Calculated properties

According to ωB97M-V/SMD//B3LYP-D4, the aqueous oxidation of the Si-H bond of SiH2(OH)-H by H2O2 (3 further explicit waters, etchant at 1 mol/L, an alternative to the lowest path found, multistep oxidation) (remark: this method missed its lab check; probably too high, as this functional overestimates saddles with a long O-O bond) has an activation free energy at 25 °C (largest rise from the reactants or any earlier minimum) of 132.3 kJ mol⁻¹.
According to LC-ωPBE-D3(BJ)/SMD//B3LYP-D4, the aqueous oxidation of the Si-Si bond of Si(SiH3)F2-SiH3 (a cluster model of silicon) by H2O2 (no further explicit waters, etchant at 1 mol/L, one-step oxidation) (remark: this method missed its lab check; a closed shell was kept, though an open one is lower) has an activation free energy at 25 °C (largest rise from the reactants or any earlier minimum) of 165.8 kJ mol⁻¹ and a lg(k/s⁻¹) per bond from Eyring theory at 25 °C and c(etchant) = 1 mol/L of -16.3.